Calculated properties

zinc(II) selenide (ZnSe), Sn on the Se site (Sn<sub>Se</sub>), neutral defect with 2 unpaired electrons by r2SCAN + T-matrix and Boltzmann transport (remark: this method missed its lab check; leaves out scattering by the defect's spin or reorientation; rough, as its electronic state depends on the k-points; rough, as a distortion around the defect is nearly unstable) → defect concentration n<sub>d</sub> that lowers κ<sub>L</sub> by 10% at 300 K 2.8e+18 cm^-3, defect concentration n<sub>d</sub> that lowers κ<sub>L</sub> by 50% at 300 K 6.9e+19 cm^-3
HCOOH* → CHOH* + O* on Ru(10-15) precovered with 0.6 cymene nm⁻², 1.69 nm² cell, cymene: p-cymene by harmonic transition-state theory on optB88-vdW//rev-vdW-DF2 (remark: the same calculation in rev-vdW-DF2 missed its lab check on clean surfaces' barriers; the barrier may be far too high, as the path may not begin at the reactant's lowest pose; the search may have missed a lower arrangement of the layer) → log10 of the reverse rate coefficient in s⁻¹ per surface site at 300 °C, for unit coverages of the reacting species -0.6
unpassivated (0001) face of hexagonal La<sub>2</sub>O<sub>3</sub>, ordered monolayer of the carboxylic acid C9H18O2 (R-COOH → RCOO* + H*, R = octyl, H* on a surface anion), coverage 4.99 molecules nm⁻², 2 per surface cell by rev-vdW-DF2 (remark: this kind of calculation missed its lab check; includes a rearrangement of the surface) → z<sub>max</sub>(molecules) − z<sub>max</sub>(uncoated surface), excluding H atoms 12.5 angstrom
an N dangling bond (backed by two Si) near the interface of Si3N4 on the polar faces of GaN, 3.3 Å into the amorphous Si3N4 from interface 1, the Ga face, (0001), of GaN against Si3N4, total charge 0, reaction: N• + H2 → N-H + H by DFT-r2SCAN (remark: one path at one site in one model; not checked against measurements) → relative energy of the initial state (zero: separated neutral dangling bond and H<sub>2</sub> gas molecule) 0.45 eV, E<sub>TS</sub> − E(DB⁰) − E(H<sub>2</sub>, gas) 0.65 eV, energy of the reaction-path end point relative to the neutral dangling bond and H<sub>2</sub> at infinite separation -0.04 eV, reaction energy referenced to isolated reactants, with the products fully separated -0.04 eV
m-zirconium dioxide, N on the O site neighboring Hf on the Zr site (N<sub>O</sub>–Hf<sub>Zr</sub>), charge +2, at a 3-fold site of O, C1 symmetry, local vibrational mode: the only one, mainly a stretch of O-N by PBEsol at r2SCAN's lattice (remark: its lab check passed, but had no case like this) → ν<sub>harm</sub> 1009 cm⁻¹
near-interface O vacancy with 2 N substituted for 2 O beside it, for amorphous SiO<sub>2</sub> on amorphous InGaZnO<sub>4</sub>, 0.3 Å into the a-SiO<sub>2</sub> from interface 1 by HISS (remark: one site in one model; a metastable level in HSE06; involves a charge at which two N have bonded as N2 or its anion; the defect moves or rebonds away from this site; includes a wider rearrangement of the stack; the same calculation in HSE06 missed its lab check) → +2/+1 trap level above the valence band edge of amorphous InGaZnO<sub>4</sub> 2.62 eV
amorphous Ta2O5 with 4.7 OH per nm², Ti atom (in C4H13N2OTi; bonded to O and 2 N, and to 2 O of the surface) of the adsorbed product of the step O-Ti(NMe2)3* + H2O → O-Ti(NMe2)2(OH)* + HNMe2 (earlier: Ti(NMe2)4 binds at O-H and loses NMe2 as HNMe2), coverage 0.79 per nm² by HSE06 ΔSCF on r2SCAN+rVV10 geometries (remark: not checked against measurements; one small patch, and a learned potential made the glass; the surface is metastable, as it has a lower form; the product may have lower forms; less sure for a transition metal in a compound) → core-level Ti 2p3/2 binding-energy shift (relative to Ti bonded to 4 N in gaseous Ti(NMe2)4) 1.06 eV
gaseous Mo(CO)6, name: hexacarbonylmolybdenum by binary-encounter-Bethe (BEB) theory on G0W0 levels//ωB97X-D3(BJ) (remark: not checked against measurements) → Maxwellian EII rate coefficient at kT_e = 2 eV 8.7e-16 m³/s, Maxwellian EII rate coefficient at kT_e = 3 eV 5.3e-15 m³/s, Maxwellian EII rate coefficient at kT_e = 5 eV 2.9e-14 m³/s, Maxwellian EII rate coefficient at kT_e = 10 eV 1.5e-13 m³/s